We ran PBEsol ΔSCF on HSE06 geometries on a Zr atom (bonded to 1 H at 2.04 Å and 6 O at 2.05 to 2.28 Å; bonded to the added H; 1.4 Å into the orthorhombic Hf0.5Zr0.5O2 from the interface) at an O vacancy with added 2 H (charge 0; 0.3 Å into the amorphous SiO2 from the interface) in a stack of o-Hf0.5Zr0.5O2(100) on a-SiO2 (remark: atoms' shifts narrowly missed their lab check; one small model of the interface; the alloy is an ordered stand-in; atoms move off their sites) and found that its ΔE_B(Zr 3d) relative to the mean defect-free o-Hf0.5Zr0.5O2 line is 0.13 eV, its initial-state (ground-state) contribution to the Zr 3d CLS vs. the mean line in pristine orthorhombic Hf0.5Zr0.5O2 is 0.13 eV and its final-state (screening) component of the Zr 3d binding-energy shift with respect to the mean peak position inside the orthorhombic Hf0.5Zr0.5O2 without the defect is 0.00 eV.